Relaxed structures from a DFT study of Cd on Al's site at the Al core of the 30° Shockley partial in AlSb (F-43m)

They can include metastable forms and reference structures, such as a clean host or a free molecule. Learned potentials proposed many of the starting structures, and made any amorphous part.

The defect in the dipole's cell (Al287CdSb288, charge +1), relaxed in r2SCAN:
576
Lattice="23.3494 -21.4254 1.0394 22.1577 21.4254 -0.9375 0 0 17.4789" pbc="T T T"
Sb 13.611 10.261 -0.411
Al 16.151 11.147 -0.277
Al 31.295 11.134 -0.325
Sb 16.179 13.834 -0.258
Sb 18.73 6.689 -0.219
Sb 26.31 6.667 -0.181
Al 21.26 7.567 -0.183
Al 28.826 7.551 -0.235
Sb 21.23 10.243 -0.201
Sb 28.791 10.223 -0.242
Al 23.756 11.124 -0.192
Sb 23.757 13.801 -0.155
Al 18.719 14.71 -0.172
Al 26.276 14.689 -0.184
Al 18.801 4.016 -0.143
Al 26.386 3.994 -0.118
Sb 18.794 17.39 -0.073
Sb 26.306 17.364 -0.1
Al 23.999 0.433 0.038
Al 16.573 0.46 0.045
Al 21.333 18.284 -0.046
Sb 14.119 -0.487 0.135
Al 29.255 -3.125 0.245
Al 14.143 -3.17 0.3
Sb 34.32 -3.949 0.361
Al 11.686 -6.871 0.503
Al 34.396 -6.62 0.493
Sb 11.714 -4.24 0.509
Sb 9.137 -7.636 0.643
Al 6.65 -3.15 0.771
Cd 36.943 -3.09 0.866
Sb 6.703 -0.457 0.932
Al 4.255 0.49 1.045
Sb 44.908 -0.459 1.169
Al 42.409 0.451 1.244
Sb 4.615 3.145 1.32
Al 7.184 4.016 1.393
Sb 37.239 -0.338 1.488
Sb 7.242 6.695 1.493
Al 37.583 4.072 1.636
Sb 37.627 6.738 1.675
Al 9.794 7.556 1.697
Al 12.343 11.194 1.746
Sb 12.442 3.077 1.823
Sb 35.077 3.251 1.818
Al 32.587 7.611 1.815
Sb 32.57 10.272 1.837
Al 14.969 4.011 1.948
Sb 14.911 6.69 1.86
Sb 30.095 6.673 1.942
Sb 17.429 10.257 1.92
Sb 10.44 -0.67 1.997
Al 30.16 3.997 2.01
Sb 22.527 6.674 2.01
Al 17.447 7.576 1.95
Al 25.049 7.556 2.004
Sb 25.014 10.23 1.99
Al 19.963 11.136 1.98
Al 27.533 11.113 1.951
Sb 19.98 13.816 2.015
Sb 27.524 13.784 1.983
Al 22.509 14.702 2.04
Sb 32.755 -0.457 2.124
Sb 20.076 3.117 2.064
Sb 27.654 3.103 2.07
Al 22.599 4 2.078
Sb 22.569 17.379 2.134
Al 25.092 18.284 2.111
Sb 25.299 -0.46 2.217
Al 20.237 0.448 2.242
Al 27.812 0.43 2.179
Sb 17.729 -0.448 2.29
Al 12.823 0.45 2.252
Sb 20.408 -18.292 2.408
Al 22.928 -17.386 2.362
Sb 22.997 -14.711 2.448
Al 22.989 -6.689 2.448
Sb 22.921 -4.015 2.373
Al 17.876 -3.122 2.404
Al 25.442 -3.131 2.378
Al 17.978 -13.806 2.517
Al 25.525 -13.822 2.453
Sb 17.979 -11.134 2.541
Sb 25.546 -11.145 2.483
Al 28.078 -10.261 2.527
Al 20.496 -10.248 2.488
Sb 20.468 -7.575 2.468
Sb 28.064 -7.584 2.496
Sb 15.377 -4.033 2.5
Sb 30.53 -4.013 2.483
Al 33.056 -3.097 2.506
Al 15.421 -6.709 2.553
Al 30.597 -6.691 2.571
Al 10.403 -3.284 2.619
Sb 33.168 -11.173 2.681
Al 12.936 -10.295 2.682
Sb 12.922 -7.631 2.713
Sb 35.708 -7.529 2.711
Al 35.055 0.719 2.682
Al 7.876 -6.759 2.841
Al 38.257 -6.665 2.949
Sb 7.89 -4.094 2.904
Al 8.167 0.46 3.001
Sb 38.39 -3.988 3.149
Al 40.917 -3.135 3.182
Sb 3.088 -0.459 3.237
Al 0.597 0.465 3.303
Sb 41.172 -0.46 3.423
Al 38.688 0.464 3.575
Sb 8.505 3.086 3.561
Sb 38.824 3.152 3.795
Al 11.082 3.916 3.941
Sb 11.077 6.62 3.911
Al 36.37 7.606 3.877
Al 33.871 4.166 4.022
Sb 33.834 6.809 4.007
Al 13.61 7.563 4.02
Sb 13.609 10.261 3.956
Al 31.31 11.134 4.041
Sb 18.724 6.682 4.149
Al 28.834 7.564 4.131
Sb 28.799 10.236 4.125
Al 16.148 11.146 4.091
Sb 16.171 13.839 4.115
Sb 16.256 3.117 4.174
Sb 31.427 3.098 4.182
Al 18.791 4.005 4.229
Al 26.388 3.995 4.248
Sb 26.32 6.67 4.186
Al 21.255 7.564 4.187
Sb 21.232 10.241 4.166
Al 23.758 11.127 4.177
Sb 23.77 13.805 4.212
Al 18.714 14.706 4.201
Al 26.292 14.697 4.185
Al 31.519 0.4 4.329
Sb 23.875 3.108 4.272
Sb 18.807 17.385 4.332
Sb 26.349 17.377 4.265
Al 21.335 18.286 4.34
Sb 21.534 -0.453 4.414
Sb 29.015 -0.464 4.411
Al 24.039 0.437 4.394
Al 16.407 0.452 4.443
Sb 24.173 -18.284 4.542
Al 19.168 -17.378 4.612
Al 26.71 -17.38 4.552
Sb 26.787 -14.705 4.642
Al 21.744 -13.813 4.641
Sb 24.255 -7.578 4.643
Sb 19.146 -4.018 4.585
Sb 26.712 -4.024 4.59
Al 21.657 -3.125 4.55
Al 29.234 -3.127 4.631
Sb 13.879 -0.469 4.562
Sb 19.227 -14.703 4.689
Al 29.326 -13.819 4.707
Sb 21.754 -11.137 4.672
Sb 29.362 -11.137 4.725
Al 16.721 -10.257 4.738
Al 24.279 -10.252 4.665
Sb 16.697 -7.587 4.723
Al 19.208 -6.692 4.655
Al 26.784 -6.697 4.668
Al 14.099 -3.14 4.673
Sb 14.216 -11.163 4.837
Al 31.902 -10.245 4.84
Sb 31.917 -7.551 4.779
Sb 34.487 -3.896 4.754
Al 11.627 -6.699 4.88
Al 34.451 -6.601 4.872
Sb 11.593 -4.001 4.891
Sb 9.132 -7.622 5.011
Al 6.716 -3.156 5.135
Sb 6.981 -0.472 5.241
Al 37.07 -3.09 5.269
Al 35.103 0.719 5.293
Al 4.453 0.459 5.376
Sb 44.838 -0.457 5.568
Al 42.344 0.463 5.66
Sb 4.645 3.131 5.68
Al 7.202 4.008 5.742
Sb 37.434 -0.462 5.754
Sb 7.253 6.689 5.85
Al 37.604 4.099 5.991
Sb 37.634 6.756 6.05
Al 9.799 7.554 6.059
Al 12.344 11.182 6.118
Sb 12.402 3.05 6.215
Sb 35.119 3.241 6.163
Sb 14.898 6.67 6.233
Al 32.582 7.621 6.219
Sb 32.568 10.28 6.219
Al 14.946 3.985 6.326
Al 30.15 4.004 6.348
Sb 30.09 6.679 6.312
Al 17.437 7.562 6.317
Sb 17.426 10.246 6.284
Al 19.962 11.126 6.346
Al 27.533 11.107 6.321
Sb 20.082 3.116 6.429
Sb 27.645 3.106 6.441
Al 22.604 4 6.445
Sb 22.53 6.673 6.376
Al 25.052 7.554 6.369
Sb 25.015 10.227 6.357
Sb 19.984 13.807 6.381
Sb 27.52 13.778 6.358
Al 22.514 14.698 6.403
Sb 32.943 -0.399 6.483
Sb 22.587 17.375 6.501
Al 25.108 18.289 6.469
Sb 17.759 -0.454 6.591
Sb 25.268 -0.461 6.609
Al 20.259 0.447 6.573
Al 27.769 0.434 6.582
Al 22.923 -17.38 6.738
Sb 20.4 -18.286 6.788
Sb 22.996 -14.706 6.82
Al 25.523 -13.809 6.826
Sb 20.467 -7.572 6.845
Al 22.987 -6.688 6.823
Sb 15.378 -4.039 6.84
Sb 22.916 -4.015 6.752
Sb 30.586 -3.99 6.835
Al 17.876 -3.126 6.757
Al 25.436 -3.131 6.755
Al 12.667 0.431 6.804
Al 17.985 -13.796 6.888
Sb 17.982 -11.127 6.918
Sb 25.551 -11.134 6.853
Al 20.498 -10.244 6.863
Al 28.085 -10.248 6.899
Sb 28.081 -7.57 6.865
Al 15.425 -6.713 6.908
Al 30.617 -6.672 6.939
Al 33.122 -3.052 6.871
Sb 33.169 -11.175 7.049
Al 12.936 -10.296 7.02
Sb 12.925 -7.634 7.009
Sb 35.71 -7.545 7.096
Al 7.872 -6.77 7.22
Al 10.379 -3.281 7.194
Al 38.256 -6.689 7.339
Sb 7.87 -4.109 7.309
Sb 38.314 -4.003 7.483
Al 40.873 -3.126 7.548
Sb 3.136 -0.452 7.531
Al 0.64 0.466 7.625
Al 8.007 0.488 7.557
Sb 10.373 -0.663 7.81
Sb 41.064 -0.448 7.834
Al 38.554 0.479 8.002
Sb 8.467 3.116 7.952
Sb 38.793 3.153 8.165
Al 11.059 3.93 8.322
Sb 11.067 6.629 8.284
Al 36.362 7.62 8.25
Sb 13.611 10.254 8.327
Al 33.865 4.059 8.372
Sb 33.854 6.729 8.371
Al 13.605 7.56 8.391
Al 31.296 11.133 8.415
Sb 16.276 3.117 8.54
Sb 31.391 3.131 8.543
Sb 18.731 6.684 8.514
Al 28.826 7.552 8.505
Sb 21.232 10.24 8.535
Sb 28.791 10.224 8.498
Al 16.154 11.133 8.46
Al 23.758 11.122 8.545
Sb 16.185 13.817 8.482
Al 31.599 0.467 8.628
Sb 23.87 3.108 8.645
Al 18.801 4.012 8.593
Al 26.385 3.997 8.621
Sb 26.31 6.669 8.559
Al 21.26 7.564 8.554
Sb 23.761 13.798 8.582
Al 18.723 14.701 8.566
Al 26.279 14.687 8.554
Sb 26.314 17.363 8.639
Sb 29.092 -0.453 8.747
Sb 18.802 17.38 8.672
Al 21.34 18.286 8.697
Sb 21.485 -0.449 8.796
Al 23.997 0.436 8.776
Al 16.573 0.459 8.784
Sb 24.185 -18.285 8.905
Al 26.722 -17.383 8.909
Al 21.637 -3.121 8.92
Sb 14.119 -0.488 8.874
Al 19.151 -17.387 8.988
Sb 26.791 -14.708 9.003
Al 21.738 -13.816 9.014
Sb 21.757 -11.14 9.041
Al 24.281 -10.25 9.036
Sb 24.264 -7.575 9.011
Al 19.193 -6.687 9.027
Al 26.793 -6.69 9.035
Sb 19.125 -4.012 8.957
Sb 26.737 -4.014 8.951
Al 14.142 -3.17 9.04
Al 29.268 -3.12 8.986
Sb 19.22 -14.711 9.061
Al 29.333 -13.83 9.07
Sb 29.363 -11.146 9.092
Al 16.709 -10.253 9.11
Sb 16.679 -7.581 9.097
Sb 34.459 -3.909 9.144
Sb 14.192 -11.137 9.21
Al 31.902 -10.253 9.211
Sb 31.911 -7.558 9.152
Al 11.686 -6.872 9.244
Sb 11.714 -4.241 9.248
Al 34.444 -6.614 9.251
Sb 9.138 -7.636 9.382
Al 6.656 -3.15 9.509
Al 37.017 -3.069 9.645
Sb 6.704 -0.457 9.671
Al 4.257 0.49 9.787
Sb 44.906 -0.459 9.91
Al 42.406 0.451 9.988
Sb 37.202 -0.415 10.143
Sb 4.616 3.145 10.061
Al 7.184 4.015 10.132
Sb 7.242 6.694 10.232
Al 37.579 4.076 10.379
Sb 37.624 6.737 10.415
Al 9.793 7.551 10.436
Al 12.344 11.174 10.49
Sb 12.442 3.074 10.562
Sb 35.076 3.245 10.566
Sb 14.911 6.685 10.599
Al 32.585 7.616 10.559
Sb 32.569 10.275 10.579
Sb 10.44 -0.672 10.736
Al 14.968 4.008 10.688
Al 30.157 4 10.75
Sb 22.526 6.675 10.75
Sb 30.094 6.676 10.683
Al 17.45 7.563 10.685
Al 25.048 7.556 10.744
Sb 17.436 10.238 10.651
Sb 25.014 10.23 10.729
Al 19.966 11.129 10.717
Al 27.532 11.112 10.69
Sb 27.524 13.784 10.723
Sb 20.075 3.119 10.804
Sb 27.651 3.106 10.809
Al 22.598 4.001 10.818
Sb 19.985 13.808 10.753
Al 22.513 14.697 10.776
Al 25.1 18.283 10.848
Sb 32.74 -0.457 10.866
Al 27.806 0.434 10.919
Sb 22.58 17.374 10.869
Sb 25.295 -0.458 10.956
Sb 17.729 -0.447 11.03
Al 12.823 0.449 10.991
Al 20.236 0.449 10.981
Sb 20.407 -18.295 11.149
Al 22.927 -17.386 11.103
Sb 22.917 -4.015 11.109
Al 17.875 -3.121 11.144
Al 25.437 -3.129 11.109
Sb 22.997 -14.712 11.188
Al 25.525 -13.82 11.193
Sb 25.548 -11.144 11.222
Al 20.494 -10.248 11.227
Sb 20.467 -7.575 11.206
Sb 28.07 -7.582 11.234
Al 22.987 -6.688 11.186
Sb 15.375 -4.032 11.24
Sb 30.558 -4.013 11.211
Al 17.975 -13.805 11.258
Sb 17.978 -11.136 11.281
Al 28.081 -10.259 11.266
Al 15.42 -6.707 11.294
Al 30.603 -6.69 11.313
Al 33.088 -3.084 11.267
Sb 33.166 -11.178 11.422
Al 12.935 -10.291 11.426
Al 10.404 -3.285 11.36
Al 35.054 0.705 11.383
Sb 12.922 -7.628 11.456
Sb 35.714 -7.554 11.467
Al 7.876 -6.759 11.581
Sb 7.891 -4.095 11.644
Al 38.265 -6.705 11.696
Al 8.168 0.458 11.741
Sb 38.328 -4.022 11.793
Al 40.89 -3.148 11.903
Sb 3.086 -0.46 11.977
Al 0.594 0.461 12.045
Sb 41.155 -0.477 12.152
Al 38.655 0.389 12.289
Sb 8.505 3.084 12.3
Sb 38.807 3.092 12.513
Al 36.367 7.602 12.618
Al 11.081 3.913 12.68
Sb 11.076 6.616 12.65
Sb 33.831 6.805 12.75
Sb 13.611 10.249 12.699
Al 33.868 4.165 12.758
Al 13.609 7.555 12.761
Al 16.156 11.119 12.822
Al 31.309 11.136 12.782
Sb 16.187 13.794 12.839
Sb 16.255 3.117 12.914
Sb 31.423 3.1 12.922
Sb 18.723 6.681 12.892
Sb 26.318 6.671 12.927
Al 21.254 7.563 12.927
Al 28.832 7.565 12.872
Sb 21.231 10.241 12.908
Sb 28.797 10.237 12.866
Al 23.757 11.126 12.917
Al 18.717 14.696 12.938
Al 26.292 14.696 12.924
Sb 23.873 3.109 13.012
Al 18.791 4.005 12.971
Al 26.386 3.996 12.989
Sb 23.769 13.805 12.953
Sb 18.804 17.375 13.039
Sb 26.349 17.377 13.006
Sb 29.01 -0.465 13.147
Al 24.038 0.438 13.134
Al 31.512 0.403 13.073
Al 21.33 18.279 13.063
Sb 21.533 -0.452 13.154
Al 16.407 0.452 13.183
Sb 24.171 -18.288 13.282
Al 19.148 -17.401 13.349
Al 26.708 -17.382 13.292
Sb 19.146 -4.018 13.324
Sb 26.704 -4.027 13.315
Al 21.656 -3.124 13.288
Al 29.224 -3.13 13.348
Sb 13.879 -0.469 13.302
Sb 19.217 -14.722 13.425
Sb 26.784 -14.708 13.381
Al 21.734 -13.822 13.38
Al 29.324 -13.822 13.447
Sb 21.749 -11.146 13.409
Al 24.273 -10.257 13.403
Sb 24.251 -7.582 13.379
Al 19.207 -6.692 13.394
Al 26.779 -6.701 13.403
Al 14.099 -3.139 13.414
Sb 29.359 -11.141 13.464
Al 16.72 -10.258 13.477
Sb 16.697 -7.588 13.463
Sb 31.913 -7.558 13.521
Sb 34.475 -3.909 13.513
Sb 14.216 -11.167 13.579
Al 31.899 -10.252 13.582
Al 11.627 -6.698 13.621
Al 34.448 -6.615 13.618
Sb 11.593 -4 13.633
Sb 9.131 -7.621 13.752
Al 6.716 -3.156 13.875
Al 37.072 -3.126 13.984
Sb 6.981 -0.473 13.981
Al 35.104 0.689 14.003
Al 4.453 0.457 14.115
Sb 44.827 -0.463 14.304
Al 42.327 0.446 14.395
Sb 4.644 3.128 14.419
Sb 37.426 -0.496 14.498
Al 7.2 4.005 14.481
Sb 7.251 6.686 14.589
Al 37.6 4.065 14.709
Sb 37.633 6.73 14.785
Al 9.797 7.55 14.798
Sb 35.114 3.213 14.891
Al 12.341 11.181 14.857
Sb 12.401 3.05 14.956
Sb 14.898 6.67 14.975
Al 32.58 7.622 14.957
Sb 17.425 10.245 15.03
Sb 32.567 10.281 14.96
Al 14.946 3.985 15.067
Al 30.147 4.004 15.087
Sb 22.528 6.674 15.118
Sb 30.088 6.679 15.051
Al 17.438 7.564 15.062
Al 25.05 7.555 15.11
Sb 25.012 10.228 15.098
Al 19.96 11.128 15.089
Al 27.531 11.108 15.061
Sb 19.982 13.808 15.123
Sb 27.518 13.779 15.099
Al 22.511 14.699 15.144
Sb 32.939 -0.416 15.213
Sb 20.081 3.118 15.171
Sb 27.644 3.104 15.18
Al 22.603 4.001 15.186
Sb 22.578 17.376 15.233
Al 25.1 18.287 15.207
Sb 17.759 -0.454 15.331
Sb 25.268 -0.463 15.348
Al 20.259 0.448 15.314
Al 27.77 0.431 15.322
Sb 20.391 -18.299 15.522
Al 22.913 -17.388 15.476
Sb 22.916 -4.017 15.489
Al 17.878 -3.127 15.497
Al 25.436 -3.133 15.489
Al 12.667 0.431 15.544
Sb 22.988 -14.713 15.558
Al 17.98 -13.807 15.623
Al 25.516 -13.816 15.564
Sb 25.543 -11.141 15.591
Al 28.076 -10.258 15.637
Al 20.495 -10.249 15.6
Sb 20.465 -7.576 15.583
Sb 28.066 -7.58 15.601
Al 15.426 -6.714 15.648
Al 22.985 -6.691 15.561
Sb 15.379 -4.039 15.58
Sb 30.533 -4.004 15.554
Al 33.055 -3.077 15.603
Sb 17.979 -11.136 15.655
Sb 12.925 -7.636 15.749
Al 30.599 -6.684 15.675
Sb 33.166 -11.18 15.789
Al 12.935 -10.298 15.759
Sb 35.711 -7.549 15.839
Al 10.377 -3.28 15.935
Al 7.87 -6.769 15.961
Al 38.272 -6.71 16.042
Sb 7.868 -4.108 16.051
Sb 38.351 -4.059 16.137
Al 40.865 -3.154 16.256
Sb 3.132 -0.453 16.269
Al 8.007 0.488 16.296
Al 0.635 0.461 16.357
Sb 10.373 -0.662 16.549
Sb 41.059 -0.468 16.575
Sb 8.467 3.116 16.692
Al 38.55 0.452 16.758
Sb 38.791 3.142 16.9
Sb 11.068 6.631 17.024
Al 36.364 7.607 16.982
Al 11.059 3.932 17.062
Al 33.864 4.049 17.097
Sb 33.855 6.721 17.105
Al 13.605 7.566 17.131
Sb 16.277 3.118 17.28
Sb 31.39 3.126 17.279
Al 31.608 0.463 17.364
Sb 23.871 3.106 17.385
Sb 21.486 -0.451 17.535
Sb 29.098 -0.456 17.485
Sb 24.18 -18.289 17.641
Al 26.717 -17.388 17.647
Al 19.147 -17.393 17.723
Sb 26.785 -14.714 17.741
Sb 19.128 -4.014 17.696
Sb 26.727 -4.018 17.69
Al 21.642 -3.124 17.66
Sb 19.218 -14.714 17.798
Al 21.736 -13.82 17.753
Al 29.326 -13.841 17.809
Sb 29.349 -11.16 17.831
Sb 21.754 -11.143 17.78
Al 16.709 -10.258 17.847
Al 24.278 -10.254 17.775
Sb 16.68 -7.584 17.836
Sb 24.26 -7.578 17.75
Al 19.194 -6.69 17.765
Al 26.788 -6.693 17.774
Sb 14.194 -11.146 17.946
Al 31.884 -10.272 17.948
Sb 31.881 -7.587 17.886
